Computed values

crystal; space group; method; result
TiVAl6; P4/mmm; r²SCAN; "absolute value of eQV_zz/h at the vanadium nucleus 3.10 MHz; highest nuclear quadrupole resonance frequency of vanadium 0.665 MHz"
Cs2Mg5Sn3; I4/mmm; r²SCAN; "5p-projected electron count per Cs site in the occupied bands 6.0; DOS-weighted average of E − E_F over occupied Cs 5p states -10.27 eV; 5s-projected electron count per Sn site in the occupied bands 1.7; DOS-weighted average of E − E_F over occupied Sn 5s states -7.15 eV; 5p-projected electron count per Sn site in the occupied bands 4.3; DOS-weighted average of E − E_F over occupied Sn 5p states -1.88 eV"
Pt4B; I41/amd; r²SCAN; "absorption cross section per particle volume (C_abs/V) for a small sphere immersed in water, 400 to 700 nm 20 μm²/μm³; absorption cross section per particle volume (C_abs/V) for a small sphere immersed in water, 700 to 1350 nm 4.4 μm²/μm³"
BaCu2GeSeS3; P1; r2SCAN with spin–orbit coupling; "SOC-induced valence-band spin splitting 0.00 meV; coefficient α of the SOC-induced valence-band spin splitting 0.05 eV Å; spin splitting of the conduction band 0.00 meV; CB spin-splitting coefficient α 0.07 eV Å"
Ba2Zn2As2O; C2/m; r²SCAN; stiffness coefficient c46 5.3 GPa
YZrAs2; P4/mmm; r²SCAN; density of electronic states at ε_F 0.36 per eV per atom
Ti4AuC2P; P-6m2; r²SCAN; density of electronic states at ε_F 0.65 per eV per atom
Sc6RhTe2; P-62m; r²SCAN; "wavelength of the reflectance dip 480 nm; reflectance at the dip 37 %"
strontium nitride iodide; P63/mmc; HSE; calculated band gap E_g 2.82 eV
CaMg2WN4; Pmn21; r²SCAN; r2SCAN band gap without spin-orbit coupling 3.77 eV
Hf5TiN5; C2/m; r²SCAN; "5d-projected electron count per Hf site in the occupied bands 2.5; DOS-weighted average of E − E_F over occupied Hf 5d states -3.74 eV; 3d-projected electron count per Ti site in the occupied bands 2.5; DOS-weighted average of E − E_F over occupied Ti 3d states -3.44 eV; 2p-projected electron count per N site in the occupied bands 4.1; DOS-weighted average of E − E_F over occupied N 2p states -5.58 eV"
Mg8PdAg2; C2/m; r²SCAN; "4d-projected electron count per Pd site in the occupied bands 9.7; DOS-weighted average of E − E_F over occupied Pd 4d states -3.26 eV; 4d-projected electron count per Ag site in the occupied bands 9.9; DOS-weighted average of E − E_F over occupied Ag 4d states -5.45 eV"